When Cs₂NaCrO₄ in P2₁ is calculated with r2SCAN+U, the unsigned quadrupole coupling constant (QCC) of Cr is 33.7 MHz and the highest nuclear quadrupole resonance frequency of chromium is 17.2 MHz.
When BaMgHF₃ in Cmcm is calculated with r2SCAN with spin–orbit coupling, the energy separation of the spin-split valence bands is 0.00 meV, the k-linear spin-splitting coefficient of the valence band is 0.00 eV Å, the spin-orbit-induced spin splitting in the conduction band is 0.00 meV and the coefficient α of the linear-in-k spin splitting in the conduction band is 0.00 eV Å.
When USbS in P4/nmm is calculated with DFT-r2SCAN, the magnetisation μ0M is 0.44 T and the spin polarization P at the Fermi energy is 73 %.
We ran DFT-r2SCAN on SrZn₂InAl in I4mm and found that its mean atomic volume is 22.5 Å^3/atom.
When VOF₂ in C2 is calculated with r2SCAN+U, the magnetization M is 0.08 Bohr magnetons per atom.
We ran r2SCAN+rVV10 on ordered AuTe₀.₅S₀.₅ in Cm and found that its ε1 at 633 nm is 7.3 and its absorptive part ε2 of the complex permittivity for 633 nm light is 20.
When EuCuScSe₂S in Cmcm is calculated with DFT-HSE06, the calculated minimum direct band gap is 1.35 eV.
When VOF₃ in Cmc2₁ is calculated with r2SCAN+rVV10 shifted to the HSE06 gap, the refractive index along the a axis at 589 nm is 1.91, the index of refraction along b at a wavelength of 589 nm is 1.97 and the refractive index along the c axis at 589 nm is 1.93.